Computed values

## Al3 Mn1 Ru2 in P4/mmm, No. 123, on the lattice of MnFe2Al3
r²SCAN results
remark: doubtful: a control may not isolate what it is meant to, or may not be quite as described
net magnetization: 0.51 Bohr magnetons per atom

## Co1 Ir2 Zr1 in P4/mmm, No. 123, -1.2% biaxial strain in the (100) plane
DFT-LDA results
remark: doubtful: the average over energy may be far from the value at the Fermi level itself, and can even change the other way
average DOS within approximately ±0.2 eV of the Fermi level: 0.954 states/eV per atom

## Al3 As2 In1 P2 in Pm, No. 6, on the lattice of GaAl3As2P2
DFT-LDA results
theoretical lowest direct bandgap: 1.359 eV

## C1 Ge6 Si5 in P3m1, No. 156, +0.75% uniaxial strain along [0001]
HSE results
theoretical electronic band gap: 0.00 eV

## Al5 As1 Ga1 P5 in Pmm2, No. 25, +6.75% shear strain between [001] and [010]
HSE results
theoretical lowest direct bandgap: 1.907 eV
directionally averaged hole effective mass (harmonic mean): 0.326 m0
elastic strain energy: 19.19 meV atom⁻¹
τ_shear: 4.360 GPa

## Ta1 Zn3 in I4/mmm, No. 139
GGA-PBEsol results
average DOS within approximately ±0.2 eV of the Fermi level: 0.648 states/eV per atom
Voigt–Reuss–Hill shear modulus: 57.53 GPa
polycrystalline Young's modulus (Hill): 151.8 GPa
elastic stiffness constant C11: 214.4 GPa
elastic stiffness constant C12: 95.75 GPa
elastic stiffness constant C13: 116.6 GPa

## Au2 Ba4 O1 in P2₁/m, No. 11
MACE-MPA-0 (machine-learned potential) results
bulk modulus B: 18 GPa

## AuCu3-type YTl₃ in Pm3̄m, No. 221
LDA+SOC results
theoretical electronic band gap: 0.00 eV
expt.: band gap 0 eV (L1_2, a metal, no gap)

## Ag1 Ge2 Zr1 in P4/nmm, No. 129
PET-MAD-S 1.6 (machine-learned potential) results
elastic stiffness constant C44: 52.28 GPa
Poisson's ratio (Hill): 0.290
polycrystalline longitudinal sound velocity: 4.895 km s⁻¹
v_t (polycrystal): 2.660 km s⁻¹
Debye temperature from elastic wave velocities: 336.6 K

## Ni1 O4 Se1 in Cmcm, No. 63
GW (G0W0 from r²SCAN) results
remark: not the ground state
theoretical electronic band gap: 4.21 eV

## Al3 Ni1 Pt1 Rh1 in Cmmm, No. 65
GGA-PBEsol results
V/N: 13.1 Å³ per atom

## Ta4RuCo7 in P2/m
GAM results
average DOS within approximately ±0.4 eV of the Fermi level: 1.378 states/eV per atom
spin polarization near E_F: -22.50 %
maximum site-projected spin moment: 1.241 μB

## Ag1 C2 N3 in Pnma, No. 62
PET-OMat-S (machine-learned potential) results
remark: doubtful: it relaxed to a cell whose proportions differ from the given one's by over 8%
formation energy: 0.29 eV per atom

## Au1 Mn3 N1 in P4̄m2, No. 115, +3% biaxial strain in the (110) plane, other dimensions held
GGA-PBEsol results
net magnetization: 0.00 Bohr magnetons per atom

## Mo2 Pt1 Re1 Te8 in P2/m, No. 10
rev-vdW-DF2 results
formation energy: 0.01 eV per atom

## FeRu3Al12 in Amm2
HSE results
theoretical electronic band gap: 0.45 eV

## SrSiCl6 in Fm-3m
PET-MAD-S 1.6 (machine-learned potential) results
elastic stiffness constant C11: 69.09 GPa
elastic stiffness constant C12: 6.31 GPa
elastic stiffness constant C44: 0.18 GPa

## Au1 I6 Na1 in P1̄, No. 2
r²SCAN+SOC results
formation energy: -0.59 eV per atom

## Al2Ti2O7 in C2/c, +2.25% uniaxial strain along [001], other dimensions held
PET-OMAD-S (machine-learned potential) results
elastic strain energy: 3.537 meV atom⁻¹
longitudinal stress in uniaxial tension (+) or compression (−): 4.229 GPa

## Heusler MnCo₂Ge, +0.8% biaxial strain in the (001) plane
GGA-PBEsol results
net magnetization: 1.25 Bohr magnetons per atom
expt.: unstrained MnCo2Ge (Fm-3m): saturation moment per atom 1.27 μB (magnetisation measurement)

## YTaN2O in P4mm
HSE results
formation energy: -1.94 eV per atom

## Ag1 Ba2 F2 Li1 Te2 in P4̄m2, No. 115
PET-MAD-S 1.6 (machine-learned potential) results
elastic stiffness constant C44: 27.51 GPa
Poisson's ratio (Hill): 0.270
polycrystalline longitudinal sound velocity: 3.535 km s⁻¹
v_t (polycrystal): 1.986 km s⁻¹
Debye temperature from elastic wave velocities: 225.2 K

## Ge1 Pb1 Pt10 in Pmmm, No. 47
r²SCAN results
crystallographic density D_x: 19.44 g/cc
average nearest-neighbor distance ⟨d_NN⟩: 2.759 angstrom
a: 3.955 angstrom
cell parameter along the b axis: 4.065 angstrom
unit cell dimension c: 11.85 angstrom
mean distance between the germanium site and the 12 closest atoms: 2.761 angstrom

## Au1 Cu2 Ga1 S4 in P1, No. 1
HSE results
remark: doubtful: it includes the strain energy of another functional's geometry
formation energy: -0.27 eV per atom